{"compound": "Y9In3N2", "space_group": "P-3m1", "method": "BLYP", "N(E) within ~0.4 eV of EF [states/eV per atom]": 0.706}
{"compound": "ZrNb5N6", "space_group": "P-6m2", "system": "O substituting for N (site 1 of 3), 1 in 24", "method": "HSE06 hybrid DFT", "N(E) within ~0.4 eV of EF [states/eV per atom]": 0.186}
{"compound": "ZrNiAuAl", "space_group": "P-6m2", "system": "neutral Au vacancy, 32-atom cell", "method": "r2SCAN+SOC", "N(E) within ~0.4 eV of EF [states/eV per atom]": 0.486}
{"compound": "rock-salt InP", "space_group": "No. 225", "system": "substitutional tungsten impurity at the indium site, site fraction 1/16", "method": "r2SCAN+rVV10", "N(E) within ~0.4 eV of EF [states/eV per atom]": 0.342}
{"compound": "tetragonal Ba2Cu3BiO6", "space_group": "No. 123", "system": "neutral vacant copper site (10-fold site), 48-atom host supercell", "method": "r2SCAN meta-GGA", "N(E) within ~0.4 eV of EF [states/eV per atom]": 0.495}
{"compound": "Ba3NiRu2Ir3Sb2As4", "space_group": "P1", "method": "DFT (PBEsol)", "N(E) within ~0.4 eV of EF [states/eV per atom]": 0.585, "ΔH_mix relative to Ba3NiRu2Ir3As6 (F222) and Ba3NiRu2Ir3Sb6 (F222) [meV atom⁻¹]": 12.26}
{"compound": "Sr2Ga6Al7Si", "space_group": "P1", "system": "far pair", "method": "HSE12s", "N(E) within ~0.4 eV of EF [states/eV per atom]": 0.239}
{"compound": "Ta2Pt9Ni", "space_group": "P4/mmm", "system": "neutral Ta vacancy, 24-atom cell", "method": "r2SCAN meta-GGA", "N(E) within ~0.4 eV of EF [states/eV per atom]": 0.757, "degree of spin polarisation around EF [%]": -20.70, "net μ_spin per cell [Bohr magnetons]": 4.245, "maximum atom-resolved spin moment [Bohr magnetons]": 1.283}
{"compound": "triclinic RbO8", "space_group": "No. 2", "system": "substitutional barium impurity at the rubidium site, dopant: Ba, 16.7%", "method": "DFT-LDA", "N(E) within ~0.4 eV of EF [states/eV per atom]": 0.392}
{"compound": "monoclinic HfZr2NbZn8", "space_group": "No. 8", "method": "DFT (PBEsol)", "N(E) within ~0.4 eV of EF [states/eV per atom]": 0.895}
{"compound": "AgCuAl2", "space_group": "P3m1", "system": "In substituting for Al (next to 3 Ag and 9 Al), 1 in 18", "method": "DFT (PBEsol)", "N(E) within ~0.4 eV of EF [states/eV per atom]": 0.304}
{"compound": "cubic ZrCoNiZn", "space_group": "No. 216", "system": "neutral nickel-on-cobalt antisite, 32-atom host supercell", "method": "HSE06 hybrid DFT", "remark": "doubtful: the cells may be in different spin or electronic states, so their differences needn't come from the stated change", "N(E) within ~0.4 eV of EF [states/eV per atom]": 0.320, "net μ_spin per cell [Bohr magnetons]": 9.058}
{"compound": "hexagonal Sc4ZnN3", "space_group": "No. 194", "system": "substitutional carbon impurity at the nitrogen site (site 2 of 2), dopant: C, 16.7%", "method": "DFT (PBEsol)", "N(E) within ~0.4 eV of EF [states/eV per atom]": 0.439}
{"compound": "tetragonal ordered Ta0.5Nb0.5Sn2", "space_group": "No. 140", "system": "substitutional arsenic impurity at the tin site, site fraction 1/16", "method": "r2SCAN+SOC", "N(E) within ~0.4 eV of EF [states/eV per atom]": 0.509}
{"compound": "tetragonal CaRuFeSi2", "space_group": "No. 119", "system": "substitutional molybdenum impurity at the iron site, site fraction 1/5", "method": "HSE06 hybrid DFT", "N(E) within ~0.4 eV of EF [states/eV per atom]": 0.450}
{"compound": "tetragonal NbRu2Cu", "space_group": "No. 123", "system": "neutral vacant ruthenium site, 32-atom host supercell", "method": "BEEF-vdW", "N(E) within ~0.4 eV of EF [states/eV per atom]": 0.904}